Calculated properties

Ga-doped antipolar orthorhombic Pbca Hf₀.₅Zr₀.₅O₂ with 12.5% Ga on the cation sites and 3.12% charge-compensating O vacancies on the O sites, clamped to the polar phase's (111) plane at +2% biaxial strain, in its own lowest orientation, one quasi-random Hf14Zr14Ga4O62 cell
functional: r²SCAN
remark: not checked against measurements; the polar phase is strongly distorted
ΔE relative to the polar Pca2_1 film: 48.7 meV per formula unit

4H-SiC (P63mc), C on Si's site next to Mg on Si's site, 4H polytype, charge -1, spin 1/2, on the quasi-cubic site of Si and the quasi-cubic site of Si, about C1 symmetry, nucleus: Mg with 4 C at 2.07 to 2.26 Å, part of the defect, 2.26 Å from the atom with the most spin
functional: PBEsol on HSE06 geometries
²⁵Mg nuclear quadrupole coupling constant: 15.2 MHz
Voronoi spin population of the atom: 0.052 electrons

In₂O₃ in the amorphous phase, O atom (bonded to 4 In at 2.00 to 2.53 Å), defect-free, quenched sample 6
functional: LAK on r²SCAN geometries
remark: such values missed their lab check; a learned potential made the glass
¹⁷O QCC (C_Q): 3.49 MHz

the aqueous oxidation of the Si-Si bond of SiF3-SiH3 (a cluster model of silicon) by H2O2 with HF, 3 further explicit waters, etchant at 1 mol/L, its parts already together, multistep oxidation
functional: DLPNO-CCSD(T)/CBS//B3LYP-D4 plus ωB97M-V/SMD solvation
remark: this method missed its lab check; the change with temperature is unreliable
per-bond log10 TST rate (rate in s⁻¹) for 1 M preassociated etchant at T = 80 °C: 1.7

first transition state in the aqueous cleavage of the Ge-Ge bond of Ge(OH)2F-GeH3 (a cluster model of germanium) by HF2⁻, 3 further explicit waters, etchant at 1 mol/L, associative path; at this point: Ge-F forms
functional: ωB97M-V/SMD//B3LYP-D4
remark: the vibrations don't confirm a saddle
WBI of the Ge–Ge bond to the leaving group: 0.91
q_IAO(central Ge): 1.39 e
IAO partial charge of the leaving germanium atom: 0.30 e
Ge-F WBO (bond being formed): 0.10

the reaction BHOC(CH3)(CHC(CH3)(O))* → BOC(CH3)(CHC(CH3)(O))* + H* on Rh(100)
functional: rev-vdW-DF2
remark: not checked against measurements; a bond is so stretched that an adsorbate may be little more than its pieces
ΔE_rxn (species adsorbed separately): -0.86 eV

reaction Ru(CH2CHCHCH2)(PhEt)* → Ru(CH2CHCHCH)(PhEt)* + H* on Ru(0001) precovered with 7.5 CO per nm², 1.59 nm² cell, PhEt: ethylbenzene
functional: harmonic transition-state theory on r²SCAN+rVV10//rev-vdW-DF2
remark: the same calculation in rev-vdW-DF2 missed its lab check on clean surfaces' barriers; may be too fast, as any rise to the separated fragments isn't counted
log10 of the reactive sticking probability at 300 °C, assuming no blocking by the layer: 0.0

bare β-Ga2O3(010), etch step (*F)(*O)2(*OH)GaF2 → the surface without it + GaF3(g) (GaF3 leaving; once the site has reacted with 3 HF), 1.37 nm² cell
functional: rev-vdW-DF2//r²SCAN+rVV10
remark: not checked against measurements; other bonds change too; the surface is metastable, as it has a lower form
reaction energy to separated products: 3.33 eV
desorption energy E_des of the volatile product: 2.67 eV

one Cd atom on a free-standing 1H-MoSe₂ sheet with a MoSe3 vacancy complex cut from the top side, three Se neighbours of the missing Mo being absent
functional: HSE06+rVV10 on r²SCAN+rVV10 geometries
remark: the same calculation in r2SCAN+rVV10 missed its lab check
binding energy at the most stable site, relative to the free atom (positive = bound): 1.48 eV
ETS − E_free atom for penetration through the sheet: -1.23 eV
ΔE_min (ref. adatom on pristine sheet): -1.22 eV
energy relative to an adatom on the pristine sheet at the transition state for passing through: -0.97 eV

Co substituting for Si at the Σ5 (310)[001] symmetric tilt grain boundary in fluorite NiSi2, one solute atom per 0.92 nm²
functional: r²SCAN
remark: not checked against measurements
lowest segregation energy, referenced to a substitutional site in bulk NiSi₂ (negative values favour segregation): -0.03 eV

zinc-blende cadmium sulphide (F-43m), point defect Br_S
functional: DD-RSH-CAM
remark: a further charge may be stable; this method missed its lab check
most positive thermodynamically stable charge state: 1 e
minimum stable charge state: 0.00 e

Ni2Si (Pnma), interstitial Br, another low site, Br takes a site of Si and pushes that atom out, Br next to 10 Ni and 1 Si, one Si atom moved from its own site to a site of Ni, host Ni displaced off the lattice sites, 0.19 Å from the nearest ideal Si site
functional: r²SCAN
remark: rough, from a coarse k-mesh
Ω_rel: 27.5 Å^3